At the GGA-PBEsol level, the (010) surface of Ag5SnSe6 (space group C2/m) (11.6 Å film) shows a work function of 4.9 eV.
At the GGA-PBEsol level, a slab cut parallel to the (001) plane of VPt₃ (~9 Å thick ({0001} of the parent hexagonal lattice), outermost Pt replaced by Ni) shows a work function of 4.8 eV.
According to rev-vdW-DF2, a neutral Mg vacancy (9-fold site) in Mg4Ga2N (space group I41/amd) (28-atom cell) has a density of states within about 0.4 eV of the Fermi level of 0.261 states/eV per atom.
According to r²SCAN+D3(BJ), neutral V_Bi (next to 6 S) in Bi₃TeS₂ (space group P3̄m1) (48-atom supercell, elemental reference states) (remark: doubtful) has a defect formation energy of 2.9 eV.
According to PET-MAD-S 1.6+D3(BJ) (machine-learned potential), Ba₃SrPt₄Te₄ (space group C2/m) has a transverse speed of sound in a polycrystal of 1.821 km/s and an elastic Debye temperature of 199.3 K.
According to r²SCANh, Co substituting for Cu in CaCuAs (space group P31m) (1 in 9) has a calculated gap between filled and empty levels of 0.078 eV, a net spin moment of the cell of 2 μB and a largest spin moment on one atom of 1.896 μB.
According to SevenNet-l3i5 (machine-learned potential), PbSe2 (space group Pa-3) has a volume of 32 Å³ per atom.
At the r²SCAN+D3(BJ)-ATM level, Pt substituting for Zn in zinc-blende ZnS (space group F-43m) (1 in 16) shows a substitution energy of 3.5 eV.
At the PBEsol0 level, As substituting for Se (next to 4 La and 1 Se) in LaSe2 (space group C2/m) (1 in 16) shows a calculated gap between filled and empty levels of 1.067 eV, a net spin moment of the cell of 1 μB and a largest spin moment on one atom of 0.320 μB.
At the PET-OMat-S (machine-learned potential) level, AlVNb2O8 (space group Cm) shows a shear modulus (Hill average) of 64.04 GPa, a Young's modulus (Hill average) of 169.9 GPa, a highest zone-centre vibration of the computed cell of 887.1 cm⁻¹, an energy of mixing from AlNbO4 and VNbO4 in the C2/m structure of 9.779 meV/atom, a Poisson's ratio (Hill average) of 0.327 and a longitudinal speed of sound in a polycrystal of 7.676 km/s.
According to MACE-MPA-0 (machine-learned potential), the (101̄0) surface of SrZn₂ (space group P6₃/mmc) (5.0 Å slab) has a surface energy of 0.5 J/m².
According to GGA-PBEsol, the (101̄1) surface of Sc₄Ir₂Si (space group R3̄m) (15.4 Å slab) has a density of states within about 0.2 eV of the Fermi level of 0.641 states/eV per atom.